We ran DFT-LDA on Sr2MnCoO6 (space group P4/mmm) (-0.8% biaxial strain parallel to (100)) and found that its density of states N(E) averaged over approximately E_F ± 0.2 eV is 0.652 states/eV per atom, its spin polarization near the Fermi level is 15.10 %, its largest single-site spin moment (m_max) is 2.180 μB, its strain energy is 1.397 meV per atom and its average in-plane stress (σ_xx + σ_yy)/2 (tensile > 0) is -2.499 GPa.
When WTiSe2Te2 (space group P-6m2) is calculated with PBE+D3(BJ), the density of states N(E) averaged over approximately E_F ± 0.2 eV is 0.517 states/eV per atom.